| crystal | symmetry | case | functional | remark | result |
|---|---|---|---|---|---|
| ScInS₂ | R3m, #160 | - | B3PW91 | - | calculated band gap 1.0 eV |
| BaGa | Cmcm, #63 | - | HSE06 | - | density of states within about 0.2 eV of the Fermi level 1.013 states/eV per atom; mean Fermi velocity 3.085 10⁵ m/s |
| α-elemental boron | - | -1.2% (0001) biaxial strain | r2SCAN | - | energy relative to the unstrained cell 3.815 meV/atom; mean in-plane stress, positive in tension -7.262 GPa |
| NbTeSe4 | C2/c | - | rVV10 | doubtful: the cell and its end members may not have kept one structure | energy of mixing from TeSe2 and NbSe2 in the C2/m structure 77.75 meV/atom |
| Hf3Ta3Sn2 | R32 | - | HSE06 | - | volume 20 Å³/atom |
| YScIn₂N₄ | I4/mmm, #139 | - | HSE06 | - | formation energy -0.8 eV/atom |
| K₂MoF₅ | P4/mmm, #123 | - | DSH | not the ground state | largest spin moment on one atom 2.657 μB |
| WMoPt2 | Cmmm | - | PET-OMAD-S (machine-learned potential) | - | volume 15 Å³/atom |
| Sc₆Ag₄AlIn | I4/mmm, #139 | - | LDA | - | density of states within about 0.4 eV of the Fermi level 0.928 states/eV per atom |
| Hf₂N₂O | I4/mmm, #139 | - | PET-OMAD-S (machine-learned potential) | - | shear modulus (Hill average) 41.05 GPa; Young's modulus (Hill average) 113.8 GPa; elastic constant C11 204.2 GPa; elastic constant C12 143.9 GPa; elastic constant C13 134.9 GPa; elastic constant C33 269.5 GPa |
| InAl₂N₃ | Imm2, #44 | +1.2% (001) biaxial strain | r2SCAN | without LO-TO splitting | highest zone-center phonon frequency 721 cm-1 |
| ZrIr₂Pt | Cmmm, #65 | - | HSE06 | - | volume 15 Å³/atom |
| LuOF | Pnma | on the lattice of ScOF | PBEsol | - | mean distance to the nearest neighbour 2.129 Å; mean distance from the Lu site to its 7 nearest neighbours 2.164 Å |
| Pb₂TaO₄ | I4/mmm, #139 | pressurized to 2 GPa | r2SCAN+rVV10 | - | volume 15 Å³/atom |
| K₃BiTe₄ | I4̄3m, #217 | - | vdW-DF-C09 | - | formation energy -0.7 eV/atom |
| Ag₂CdPbS₂Se₂ | Fmm2, #42 | - | MACE-MPA-0 (machine-learned potential) | - | volume 28 Å³/atom |
| In₃AlNAs₃ | Cm, #8 | - | MS-PBEl | - | density of states within about 0.2 eV of the Fermi level 0.083 states/eV per atom |
| HfZr₂N | Immm, #71 | - | PET-MAD-S 1.6 (machine-learned potential) | - | shear modulus (Hill average) 50.75 GPa; Young's modulus (Hill average) 131.9 GPa; Poisson's ratio (Hill average) 0.299; longitudinal speed of sound in a polycrystal 4.546 km/s; transverse speed of sound in a polycrystal 2.433 km/s; elastic Debye temperature 307.8 K |
| LaRhGa₅ | P4/mmm, #123 | - | WC | - | volume 19 Å³/atom |
| Ba₂MgF₆ | I4/mmm, #139 | - | rSCAN | doubtful: it includes the strain energy of another functional's geometry | formation energy -4.1 eV/atom |
| Mg₄IrAgGe₂ | P6̄m2, #187 | - | PBEsol | - | volume 18 Å³/atom |
| Sr₃STe₂ | P3̄m1, #164 | - | PET-OMat-S (machine-learned potential) | - | elastic constant C44 29.53 GPa; Poisson's ratio (Hill average) 0.240; longitudinal speed of sound in a polycrystal 3.882 km/s; transverse speed of sound in a polycrystal 2.270 km/s; elastic Debye temperature 230.6 K |
| CaBe2PAs | I4mm | - | PBEsol | - | formation energy -0.6 eV/atom |
| Ta2Li | P21/m | at 15 GPa | r2SCAN | - | longest distance from Li to its first shell of neighbours 3.397 Å; change in volume -14.47 % |
| PdGeTe | Pmn2₁, #31 | - | LDA | - | calculated band gap 0.0 eV |
| SrPdCd | P6̄m2, #187 | - | HSE06 | doubtful: it includes the strain energy of another functional's geometry | formation energy -0.6 eV/atom |
| V₂SiO₅ | I4₁/amd, #141 | - | r2SCAN | - | net magnetic moment 0.5 μB/atom |
| TiW₂Ga | P4/mmm, #123 | - | AM05 | doubtful: it includes the strain energy of another functional's geometry | formation energy -0.1 eV/atom |
| D019 WCo₃ | - | -3% (0001) biaxial strain | PBEsol | - | lowest optical phonon at the zone centre (negative if imaginary) 111.4 cm⁻¹ |
| anti-Ruddlesden-Popper Sr₄Sb₂O | - | - | r2SCAN | - | formation energy -1.8 eV/atom |
| MgPb2SnS4 | P2/m | +2.4% uniaxial strain along [100], other dimensions held | PBEsol | - | lowest optical phonon at the zone centre (negative if imaginary) 38.97 cm⁻¹ |
| YFe₂SiGe | I4mm, #107 | - | r2SCAN | doubtful: it relaxed to a cell whose proportions differ from the given one's by over 8% | density of states within about 0.4 eV of the Fermi level 0.401 states/eV per atom; spin polarisation near the Fermi level -13.70 %; highest zone-centre vibration of the computed cell 387.6 cm⁻¹; largest spin moment on one atom 2.713 μB; energy of mixing from YFe2Ge2 and YFe2Si2 in the I4/mmm structure -45.79 meV/atom |